Simulation summary

hexagonal LaNi4Cu intermetallic [P-6m2], (10-10) face by PET-MAD → N2 dissociation TS energy from a machine-learning potential on structures it optimized 0.33 eV, adsorption energy of intact N2 from a machine-learned potential, with geometries optimized by the same potential -1.67 eV, MLIP energy of adjacent coadsorbed N2 fragments (MLIP-relaxed structures) -0.94 eV